{"formula": "monoclinic ZnHg2Cd5S8", "sg": "Cm, monoclinic", "xc": "r2SCAN", "theoretical widest gap near the Fermi level [eV]": 1.163, "theoretical gap between filled and empty levels [eV]": 1.163}
{"formula": "orthorhombic InTi(110)", "sg": "Pmma, orthorhombic", "case": "film thickness 10.2 Å", "xc": "LDA", "remark": "doubtful: it includes the strain energy of another functional's geometry", "surface energy [J/m2]": 1.56}
{"formula": "hexagonal Al2MgB6(10-10)", "sg": "P6/mmm, hexagonal", "case": "film thickness 4.5 Å", "xc": "r2SCAN", "mean distance to the nearest neighbour [Å]": 1.923, "distance between the film's outermost nuclei [Å]": 3.193, "shortest distance between two atoms [Å]": 1.681}
{"formula": "monoclinic Pb3S2I2(110)", "sg": "C2/m, monoclinic", "case": "film thickness 12.3 Å", "xc": "PBEsol", "ionization energy [eV]": 5.36}
{"formula": "hexagonal Mn6Ge2P", "sg": "P-62m, hexagonal", "xc": "PBEsol", "remark": "doubtful: it relaxed to a cell whose proportions differ from the given one's by over 8%", "density of states within about 0.4 eV of the Fermi level [states/eV per atom]": 0.843, "spin polarisation near the Fermi level [%]": 43.91, "largest spin moment on one atom [μB]": 2.631}
{"formula": "orthorhombic Ag3Cl5F", "sg": "Imm2, orthorhombic", "xc": "r2SCAN+D3(BJ)", "volume [Å³/atom]": 22.8}
{"formula": "orthorhombic BeGeN2(100)", "sg": "Pna21, orthorhombic", "case": "film thickness 10.3 Å", "xc": "PBEsol", "ionization energy [eV]": 5.53}
{"formula": "tetragonal NbTaTi2C4", "sg": "P4mm, tetragonal", "xc": "r2SCAN", "volume [Å³/atom]": 10.7}
{"formula": "orthorhombic PdNb3(010)", "sg": "Cmmm, orthorhombic", "case": "film thickness 4.4 Å", "xc": "HSE12s", "density of states within about 0.2 eV of the Fermi level [states/eV per atom]": 0.658}
{"formula": "tetragonal Zr4Mg5", "sg": "I4/mmm, tetragonal", "xc": "PBEsol", "density of states within about 0.4 eV of the Fermi level [states/eV per atom]": 0.833, "shear modulus (Hill average) [GPa]": 31.43, "Young's modulus (Hill average) [GPa]": 80.14, "elastic constant C11 [GPa]": 98.13, "elastic constant C12 [GPa]": 24.82, "elastic constant C13 [GPa]": 52.94}
{"formula": "tetragonal Au4Pd2Ca", "sg": "I4/mmm, tetragonal", "case": "Cd_Pd defect, 1/8 substitution", "xc": "PBEsol", "substitution energy [eV]": -0.41}
{"formula": "tetragonal strontium orthostannate", "sg": "P42/ncm, tetragonal", "case": "K_Sr defect, 1/8 substitution", "xc": "r2SCAN", "substitution energy [eV]": 4.90}
{"formula": "hexagonal AlTaTi(10-10)", "sg": "P63/mmc, hexagonal", "case": "film thickness 15.8 Å", "xc": "PBEsol", "work function [eV]": 3.96}
{"formula": "tetragonal AlZn4Cu4", "sg": "I4/mmm, tetragonal", "xc": "PBEsol", "density of states within about 0.2 eV of the Fermi level [states/eV per atom]": 0.228}
{"formula": "orthorhombic magnesium tetraboride", "sg": "Pnma, orthorhombic", "xc": "LDA", "theoretical widest gap near the Fermi level [eV]": 0.353, "theoretical gap between filled and empty levels [eV]": 0.353}
{"formula": "tetragonal NbTiZrN3(110)", "sg": "I4mm, tetragonal", "case": "film thickness 8.8 Å", "xc": "r2SCAN", "density of states within about 0.2 eV of the Fermi level [states/eV per atom]": 0.376}
{"formula": "tetragonal PdCoTi2(110)", "sg": "P4/mmm, tetragonal", "case": "film thickness 7.9 Å", "xc": "r2SCAN", "remark": "doubtful", "surface energy [J/m2]": 1.93}
{"formula": "hexagonal cadmium sulphide", "case": "Te_Cd defect, 1/24 substitution", "xc": "HSE06", "substitution energy [eV]": 3.44}
{"formula": "tetragonal AlIn4P4Sb", "sg": "I-4m2, tetragonal", "xc": "PBEsol", "lowest optical phonon at the zone centre (negative if imaginary) [cm⁻¹]": 34.96}
{"formula": "monoclinic CdPbBr2I2", "sg": "C2/m, monoclinic", "case": "nanosheet, layer count 3", "xc": "HSE06+D3(BJ)", "theoretical smallest direct gap [eV]": 3.665}
{"formula": "tetragonal RhRu4Sc5", "sg": "P4/mmm, tetragonal", "case": "Zr_Sc defect (site 2 of 3), 1/20 substitution", "xc": "r2SCAN+SOC", "substitution energy [eV]": -0.63}
{"formula": "trigonal Al5InN5As", "sg": "P3m1, trigonal", "case": "Si_N defect (site 1 of 5), 1/15 substitution", "xc": "HISS", "density of states within about 0.4 eV of the Fermi level [states/eV per atom]": 0.040}
{"formula": "low-cristobalite AlPO4", "sg": "C2221", "case": "(110) surface, 10.2 Å film", "xc": "r2SCAN", "surface energy [J/m2]": 1.13}
{"formula": "orthorhombic PbBa2F6(100)", "sg": "Immm, orthorhombic", "case": "film thickness 4.3 Å", "xc": "LDA", "ionization energy [eV]": 6.11}
{"formula": "tetragonal Mo5Ta4(110)", "sg": "I4/mmm, tetragonal", "case": "film thickness 20.3 Å", "xc": "r2SCAN+SOC", "density of states within about 0.2 eV of the Fermi level [states/eV per atom]": 0.670}
{"formula": "CaCu4Zn2", "case": "(101) film, about 8 Å thick (on the ordered crystal's own axes)", "xc": "SCAN+rVV10", "density of states within about 0.2 eV of the Fermi level [states/eV per atom]": 0.391}
{"formula": "rhombohedral Co7Nb4Ti2", "sg": "R3m, rhombohedral", "case": "Al_Ti defect (15-fold site), 1/8 substitution", "xc": "PBEsol", "substitution energy [eV]": -0.16}
{"formula": "NaCl-type uranium arsenide", "case": "neutral V_U defect, supercell size: 32 atoms", "xc": "LDA", "remark": "doubtful", "net spin moment of the cell [μB]": 30.98}
{"formula": "cubic MnMo2Ti", "sg": "F-43m, cubic", "case": "vanadium substituting for Mn, 1/8 substitution", "xc": "HSE06", "density of states within about 0.4 eV of the Fermi level [states/eV per atom]": 0.597}
{"formula": "cubic ZnNiHfMg", "sg": "F-43m, cubic", "xc": "PET-OMat-S (machine-learned potential)", "volume [Å³/atom]": 16.0}
{"formula": "orthorhombic BiPd4As3", "sg": "Imm2, orthorhombic", "xc": "PET-MAD-S 1.6 (machine-learned potential)", "volume [Å³/atom]": 18.4}
{"formula": "orthorhombic Cs2As3", "sg": "Fmmm, orthorhombic", "case": "Sn_As defect (site 2 of 2), 1/18 substitution", "xc": "HSE06", "theoretical widest gap near the Fermi level [eV]": 0.415, "theoretical gap between filled and empty levels [eV]": 0.415, "net spin moment of the cell [μB]": 1, "largest spin moment on one atom [μB]": 0.163}